formula, system, theory, remark, result
bare TiN(100), "MoO2Br2 adsorbed on a full inhibitor layer of acetylacetone (enol) (bound by Hacac → C5H7O2* + ½ H2; 3.4 per nm²), 1.78 nm² cell, gas at 10 Pa", transition-state theory on rev-vdW-DF2//r2SCAN+rVV10, "not checked against measurements; its electronic state is in doubt; the adsorbed precursor is ionized, so this holds only at about one per cell; with estimated vibrations", "log10 θ_eq of the intact molecule at 400 °C, neglecting reactions -7.1"
amorphous SiO2 with 4.1 OH per nm², "bis(cyclopentadienyl)cobalt adsorbed, 1.45 nm² cell, gas at 10 Pa", transition-state theory on optB88-vdW//r2SCAN+rVV10, not checked against measurements; one patch of a glass that a learned potential made; the slab has a lower form, "log10 θ_eq of the intact molecule at 250 °C, neglecting reactions -3.6"
a-HfO2 with a surface OH coverage of 6.7 per nm², "H2 adsorbed on a full inhibitor layer of (dimethylamino)trimethylsilane (bound by SiMe3(NMe2) + H* → SiC3H9* + C2H7N; 2.5 per nm²), 1.19 nm² cell, gas at 10 Pa", transition-state theory on optB88-vdW//r2SCAN+rVV10, r2SCAN+rVV10 missed its lab check on layers' densities and losses; one patch of a glass that a learned potential made, "log10 θ_eq of the intact molecule at 250 °C, neglecting reactions -7.4"
bare Ru(0001), "tetrakis(dimethylamido)hafnium adsorbed on a full inhibitor layer of methanesulfonic acid (bound by MeSO3H → CH3SO3* + ½ H2; 5.7 per nm²), less one molecule per cell,, 1.57 nm² cell, gas at 10 Pa", transition-state theory on r2SCAN+rVV10, "not checked against measurements; the inhibitors move aside, over an unknown barrier; with estimated vibrations", "log10 θ_eq of the intact molecule at 250 °C, neglecting reactions -5.4"